formula & case & functional & remark & result \\
\hline
hydroxylated m-HfO2(001) at a bridging OH coverage of 7.6 nm⁻² & surface Hf atom (bonded to 5 O, and to F of the adsorbate; 1.2 Å below the adsorbate-free surface's top heavy atom) beside reacted XeF2 (split into Xe (with no bond to the surface) and 2 × F (on Hf)), coverage 0.95 per nm² & r2SCAN on r2SCAN+rVV10 geometries & other products may be lower & Bader charge of Hf (ground state) 2.66 e; Bader charge of Hf (with the core hole, counting its charge) 2.83 e \\
amorphous HfO2 between TaN(001) electrodes with 4.8 more O per nm² & Hf atom (bonded to 6 O at 1.98 to 2.60 Å; 2.7 Å from the defect's centre; 2.9 Å into the amorphous HfO2 from the electrode's outer plane) at an N vacancy (0.3 Å outside the electrode's outer plane) in a stack & r²SCAN & one small model of the interface; the stack has a lower, rebuilt form; includes a wider rearrangement of the stack; atoms move off their sites & Bader charge of Hf (ground state) 2.71 e; gain of electrons on the atom with a core hole (in the bands within about 1 eV of the Fermi level) 0.53 \\
metal-insulator-metal stack (amorphous HfO2, W(110) electrodes, O excess of 6.2 atoms/nm²) & Hf atom (bonded to 7 O at 2.04 to 2.50 Å; bonded to the added O; 3.2 Å into the amorphous HfO2 from the electrode's outer plane) at interstitial O (1.4 Å outside the electrode's outer plane) in a stack & r²SCAN & one small model of the interface; the stack has a lower, rebuilt form & Bader charge of Hf (ground state) 2.71 e; gain of electrons on the atom with a core hole (in the bands within about 1 eV of the Fermi level) 0.46 \\